DFT results

r2SCAN+rVV10 predicts that Tm(OH)2Cl (space group Pnma) has a rms displacement at 298 K (Tm, a) of 0.090 Å, a rms displacement at 298 K (Tm, b) of 0.063 Å, a rms displacement at 298 K (Tm, c) of 0.071 Å, a rms displacement at 298 K (O, a) of 0.088 Å, a rms displacement at 298 K (O, b) of 0.085 Å and a rms displacement at 298 K (O, c) of 0.081 Å.
r2SCAN and HSE06 gives orthorhombic Mg₂MnN₃ (space group Cmc2₁) an elastic constant (C11) of 250 GPa, an elastic constant (C12) of 107 GPa, an elastic constant (C13) of 114 GPa, an elastic constant (C22) of 243 GPa, an elastic constant (C23) of 130 GPa and an elastic constant (C33) of 101 GPa.